Cd<sub>8</sub>S<sub>5</sub>SeTe<sub>2</sub> (Pmm2), point defect v<sub>Te</sub><sup>0</sup>, relative to the pure elements, supercell of 32 atoms
functional: MACE-MPA-0 (machine-learned potential)
formation energy: 2.34 eV

SrY3In4 (P4/mmm), neutral In vacancy, 32-atom cell, from the pure elements
functional: optB88-vdW
remark: doubtful: it includes the strain energy of another functional's geometry
formation energy: 1.41 eV

Y<sub>3</sub>ZrRh<sub>4</sub> (P4/mmm), point defect v<sub>Rh</sub><sup>0</sup> (8-fold site), relative to the pure elements, supercell of 32 atoms
functional: PET-OMat-S (machine-learned potential)
formation energy: 1.73 eV

Ca<sub>2</sub>FeSbO<sub>6</sub> (P2<sub>1</sub>/c), point defect Fe<sub>Ca</sub><sup>0</sup>, relative to the pure elements, supercell of 40 atoms
functional: r2SCAN
remark: not the ground state
formation energy: 5.11 eV

Ba<sub>6</sub>S<sub>5</sub>Te (C2/m), point defect v<sub>S</sub><sup>0</sup> (site 3 of 3), relative to the pure elements, supercell of 36 atoms
functional: r2SCAN
remark: doubtful
formation energy: 5.02 eV

Ta<sub>2</sub>TiC<sub>3</sub> (Pmmm), point defect Ti<sub>Ta</sub><sup>0</sup> (site 2 of 3), relative to the pure elements, supercell of 48 atoms
functional: WC
remark: doubtful: it includes the strain energy of another functional's geometry
formation energy: -0.44 eV

BaLa2Se3 (P-3m1), neutral Ba-on-La antisite, 24-atom cell, from the pure elements
functional: WC
remark: doubtful: it includes the strain energy of another functional's geometry
formation energy: -0.16 eV

MgYPt<sub>2</sub> (Fm-3m), point defect v<sub>Pt</sub><sup>0</sup>, relative to the pure elements, supercell of 32 atoms
functional: r2SCAN
remark: doubtful
formation energy: 1.44 eV

Hf<sub>3</sub>Zr<sub>2</sub>S<sub>9</sub>Se (P3m1), point defect v<sub>S</sub><sup>0</sup> (site 8 of 9), relative to the pure elements, supercell of 45 atoms
functional: r²SCAN+rVV10
remark: doubtful: it includes the strain energy of another functional's geometry
formation energy: 4.65 eV

Zr<sub>2</sub>Ti<sub>3</sub>N<sub>5</sub> (Immm), point defect B<sub>i</sub><sup>0</sup>, relative to the pure elements, supercell of 50 atoms
functional: optPBE-vdW
remark: doubtful: it includes the strain energy of another functional's geometry
formation energy: 4.14 eV

HfMnPd<sub>14</sub> (P4/mmm), point defect v<sub>Pd</sub><sup>0</sup> (site 2 of 5), relative to the pure elements, supercell of 32 atoms
functional: r2SCAN
remark: doubtful: it includes the strain energy of another functional's geometry
formation energy: 0.99 eV

lithium yttrium tungstate (P2/c), point defect v<sub>O</sub><sup>0</sup> (site 4 of 4), relative to the pure elements, supercell of 48 atoms
functional: r2SCAN
formation energy: 5.32 eV